Ga₂Si₂O₇ in C2/m, monoclinic was studied in r2SCAN meta-GGA, where its density ρ equals 4.47 g/cm^3, its signed distance to the hull of all other phases (positive above) equals 60 meV/atom and its cohesive energy per atom equals 5.71 eV atom⁻¹.